Task: estimate the r2SCAN meta-GGA result for Al2FeCr3 (space group P4mm, No. 99).
Answer: resistivity × MFP, worst axis 41.4 ×10⁻¹⁶ Ω m² and transport spin polarization P_t -21 %

Task: estimate the r2SCAN meta-GGA result for SnNi2Se3 (space group P-3m1, No. 164).
Answer: enthalpy of formation -0.35 eV atom⁻¹